Computed values

r2SCAN+rVV10 predicts that m-HfO2 (P21/c) (epitaxially strained to the (101) plane of the polar phase at +2% biaxial strain, in its own lowest-energy orientation) (remark: not checked against measurements) has a minimum pseudocubic lattice parameter of 4.990 Å, a middle pseudocubic lattice parameter of 5.089 Å and a maximum pseudocubic lattice parameter of 5.119 Å. r2SCAN predicts that t-ZrO2:Sr (P42/nmc) with 3.12% Sr on the cation sublattice and 1.56% charge-compensating V_O on the O sublattice (lattice-matched to the polar phase's (001) plane under -1% biaxial strain, own minimum-energy orientation, cation disorder from a single Zr31SrO63 SQS) (remark: not checked against measurements) has a minimum pseudocubic lattice parameter of 5.027 Å, a middle pseudocubic lattice parameter of 5.133 Å and a maximum pseudocubic lattice parameter of 5.244 Å. PBEsol predicts that the tetragonal polymorph of ZrO2 (P42/nmc) (epitaxially strained to the (011) plane of the polar phase at +2% biaxial strain, in its own lowest-energy orientation) (remark: not checked against measurements) has a minimum pseudocubic lattice parameter of 5.069 Å, a middle pseudocubic lattice parameter of 5.069 Å and a maximum pseudocubic lattice parameter of 5.362 Å. PBEsol predicts that non-polar orthorhombic (Pbcn) Hf0.5Zr0.5O2 with Al on 6.25% of the cation sites and Ta on 6.25% of the cation sites (stress-free, one quasi-random Hf14Zr14Al2Ta2O64 cell) (remark: not checked against measurements) has a minimum pseudocubic lattice parameter of 4.907 Å, a middle pseudocubic lattice parameter of 5.156 Å and a maximum pseudocubic lattice parameter of 5.646 Å. LDA gives t-phase HfO2 (space group P42/nmc) with 12.5 cation% Gd and 12.5 cation% Ta (zero external stress, random alloy modelled by one Hf24Gd4Ta4O64 SQS) (remark: not checked against measurements) a minimum pseudocubic lattice parameter of 5.053 Å, a middle pseudocubic lattice parameter of 5.061 Å and a maximum pseudocubic lattice parameter of 5.106 Å. LDA predicts that oxygen-deficient antipolar Pbca ZrO2 with cation fractions of 3.12% La and 3.12% Ga compensated by vacancies at 1.56% of the oxygen positions (zero external stress, random alloy modelled by one Zr30LaGaO63 SQS) (remark: not checked against measurements) has a minimum pseudocubic lattice parameter of 4.990 Å, a middle pseudocubic lattice parameter of 5.043 Å and a maximum pseudocubic lattice parameter of 5.207 Å. HSE06 gives ZrO2 in the tetragonal P42/nmc structure with Sc replacing 3.12% of the cations and Cl replacing 1.56% of the anions (zero external stress, random alloy modelled by one Zr31ScO63Cl SQS) (remark: not checked against measurements; the tetragonal cell is distorted, and is tetragonal only on average) a minimum pseudocubic lattice parameter of 5.114 Å, a middle pseudocubic lattice parameter of 5.128 Å and a maximum pseudocubic lattice parameter of 5.277 Å. HSE06 predicts that Hf0.5Zr0.5O2 in the tetragonal P42/nmc structure with Y replacing 6.25% of the cations and F replacing 3.12% of the anions (zero external stress, random alloy modelled by one Hf15Zr15Y2O62F2 SQS) (remark: not checked against measurements; the tetragonal cell is distorted, and is tetragonal only on average) has a minimum pseudocubic lattice parameter of 5.101 Å, a middle pseudocubic lattice parameter of 5.106 Å and a maximum pseudocubic lattice parameter of 5.211 Å. r2SCAN+rVV10 predicts that nonpolar orthorhombic Pbcn Hf0.5Zr0.5O2 co-doped with 3.12% Al on the cation sublattice and 1.56% F on the anion sublattice (zero external stress, random alloy modelled by one Zr16Hf15AlO63F SQS) (remark: not checked against measurements) has a minimum pseudocubic lattice parameter of 4.944 Å, a middle pseudocubic lattice parameter of 5.187 Å and a maximum pseudocubic lattice parameter of 5.669 Å. r2SCAN predicts that the antipolar Pbca phase of Hf0.5Zr0.5O2 with Gd substituted on 6.25% of the cation sites and 1.56% of the O sites vacant for charge compensation (lattice-matched to the polar phase's (111) plane under +1% biaxial strain, own minimum-energy orientation, cation disorder from a single Hf15Zr15Gd2O63 SQS) (remark: not checked against measurements) has a minimum pseudocubic lattice parameter of 5.073 Å, a middle pseudocubic lattice parameter of 5.131 Å and a maximum pseudocubic lattice parameter of 5.288 Å. r2SCAN+rVV10 predicts that polar orthorhombic ZrO2 with Ti substituting for 6.25% of the cations (lattice-matched to the polar phase's (111) plane under +3% biaxial strain, own minimum-energy orientation, cation disorder from a single Zr30Ti2O64 SQS) (remark: not checked against measurements; the best-oriented polar phase is strongly distorted) has a minimum pseudocubic lattice parameter of 5.102 Å, a middle pseudocubic lattice parameter of 5.106 Å and a maximum pseudocubic lattice parameter of 5.349 Å. r2SCAN+rVV10 predicts that m-HfO2 (P21/c) with Ce on 6.25% of cation sites, arranged so the dopants fill neighbouring cation planes in turn, the planes normal to the polar phase's b axis (supercell of Hf30Ce2O64, σ_ij = 0 for all components) has a minimum pseudocubic lattice parameter of 5.119 Å, a middle pseudocubic lattice parameter of 5.208 Å and a maximum pseudocubic lattice parameter of 5.273 Å. LDA gives polar orthorhombic (Pca21) Hf0.5Zr0.5O2 with Al on 6.25% of the cation sites and compensating vacancies on 1.56% of the O sites (clamped to the polar phase's (001) plane at 0% biaxial strain, in its own lowest orientation, one quasi-random Hf15Zr15Al2O63 cell) (remark: not checked against measurements) a minimum pseudocubic lattice parameter of 4.977 Å, a middle pseudocubic lattice parameter of 5.003 Å and a maximum pseudocubic lattice parameter of 5.179 Å. LDA predicts that m-Hf0.5Zr0.5O2 (P21/c) (lattice-matched to the polar phase's (001) plane under +1% biaxial strain, own minimum-energy orientation, cation disorder from a single Hf16Zr16O64 SQS) (remark: not checked against measurements) has a minimum pseudocubic lattice parameter of 5.047 Å, a middle pseudocubic lattice parameter of 5.179 Å and a maximum pseudocubic lattice parameter of 5.250 Å. r2SCAN+rVV10 predicts that t-HfO2:Gd (P42/nmc) with 6.25% Gd on the cation sublattice and 1.56% charge-compensating V_O on the O sublattice (zero external stress, random alloy modelled by one Hf30Gd2O63 SQS) (remark: not checked against measurements) has a minimum pseudocubic lattice parameter of 5.070 Å, a middle pseudocubic lattice parameter of 5.081 Å and a maximum pseudocubic lattice parameter of 5.157 Å. LDA predicts that antipolar orthorhombic (Pbca) ZrO2 with Y on 12.5% of the cation sites and Nb on 12.5% of the cation sites (stress-free, one quasi-random Zr24Y4Nb4O64 cell) (remark: not checked against measurements) has a minimum pseudocubic lattice parameter of 4.998 Å, a middle pseudocubic lattice parameter of 5.046 Å and a maximum pseudocubic lattice parameter of 5.214 Å. HSE06 gives t-HfO2:Tb (P42/nmc) with 12.5% Tb on the cation sublattice and 3.12% charge-compensating V_O on the O sublattice (zero external stress, random alloy modelled by one Hf28Tb4O62 SQS) (remark: not checked against measurements; the tetragonal cell is distorted, and is tetragonal only on average) a minimum pseudocubic lattice parameter of 5.124 Å, a middle pseudocubic lattice parameter of 5.128 Å and a maximum pseudocubic lattice parameter of 5.146 Å. r2SCAN+rVV10 gives the antipolar Pbca phase of ZrO2 with Ca substituted on 3.12% of the cation sites and 1.56% of the O sites vacant for charge compensation (lattice-matched to the polar phase's (001) plane under -2% biaxial strain, own minimum-energy orientation, cation disorder from a single Zr31CaO63 SQS) (remark: not checked against measurements) a minimum pseudocubic lattice parameter of 4.963 Å, a middle pseudocubic lattice parameter of 5.167 Å and a maximum pseudocubic lattice parameter of 5.276 Å. LDA predicts that polar orthorhombic (Pca21) Hf0.5Zr0.5O2 with La on 6.25% of the cation sites and compensating vacancies on 1.56% of the O sites (clamped to the polar phase's (001) plane at +2% biaxial strain, in its own lowest orientation, one quasi-random Hf15Zr15La2O63 cell) (remark: not checked against measurements) has a minimum pseudocubic lattice parameter of 4.959 Å, a middle pseudocubic lattice parameter of 5.123 Å and a maximum pseudocubic lattice parameter of 5.330 Å. r2SCAN gives Gd-doped m-Hf0.5Zr0.5O2 (P21/c), 12.5 cat% Gd, with 3.12% compensating O vacancies (lattice-matched to the polar phase's (001) plane under -2% biaxial strain, own minimum-energy orientation, cation disorder from a single Hf14Zr14Gd4O62 SQS) (remark: not checked against measurements) a minimum pseudocubic lattice parameter of 4.996 Å, a middle pseudocubic lattice parameter of 5.179 Å and a maximum pseudocubic lattice parameter of 5.425 Å. r2SCAN+rVV10 gives t-ZrO2:Ba (P42/nmc) with 9.38% Ba on the cation sublattice and 4.69% charge-compensating V_O on the O sublattice (zero external stress, random alloy modelled by one Zr29Ba3O61 SQS) (remark: not checked against measurements; the tetragonal cell is distorted, and is tetragonal only on average) a minimum pseudocubic lattice parameter of 5.154 Å, a middle pseudocubic lattice parameter of 5.177 Å and a maximum pseudocubic lattice parameter of 5.210 Å. HSE06 gives t-HfO2:Tm (P42/nmc) with 12.5% Tm on the cation sublattice and 3.12% charge-compensating V_O on the O sublattice (zero external stress, random alloy modelled by one Hf28Tm4O62 SQS) (remark: not checked against measurements; the tetragonal cell is distorted, and is tetragonal only on average; nearer to cubic than to tetragonal) a minimum pseudocubic lattice parameter of 5.108 Å, a middle pseudocubic lattice parameter of 5.116 Å and a maximum pseudocubic lattice parameter of 5.130 Å. HSE06 predicts that monoclinic (P21/c) HfO2 with Ba on 6.25% of the cation sites and compensating vacancies on 3.12% of the O sites (stress-free, one quasi-random Hf30Ba2O62 cell) (remark: not checked against measurements) has a minimum pseudocubic lattice parameter of 5.150 Å, a middle pseudocubic lattice parameter of 5.168 Å and a maximum pseudocubic lattice parameter of 5.382 Å. PBEsol gives monoclinic (P21/c) ZrO2 with Si on 6.25% of the cation sites and Sn on 6.25% of the cation sites (stress-free, one quasi-random Zr28Si2Sn2O64 cell) (remark: not checked against measurements; a more distorted form of the stress-free monoclinic phase is lower) a minimum pseudocubic lattice parameter of 5.102 Å, a middle pseudocubic lattice parameter of 5.127 Å and a maximum pseudocubic lattice parameter of 5.355 Å. LDA predicts that polar orthorhombic HfO2 (space group 29) with cation-site Al at 6.25% and compensating O vacancies on 1.56% of the O sublattice (lattice-matched to the polar phase's (001) plane under +1% biaxial strain, own minimum-energy orientation, cation disorder from a single Hf30Al2O63 SQS) (remark: not checked against measurements) has a minimum pseudocubic lattice parameter of 4.932 Å, a middle pseudocubic lattice parameter of 5.008 Å and a maximum pseudocubic lattice parameter of 5.218 Å. PBEsol predicts that tetragonal (P42/nmc) Hf0.5Zr0.5O2 with Al on 6.25% of the cation sites and compensating vacancies on 1.56% of the O sites (stress-free, one quasi-random Hf15Zr15Al2O63 cell) (remark: not checked against measurements) has a minimum pseudocubic lattice parameter of 5.044 Å, a middle pseudocubic lattice parameter of 5.047 Å and a maximum pseudocubic lattice parameter of 5.170 Å.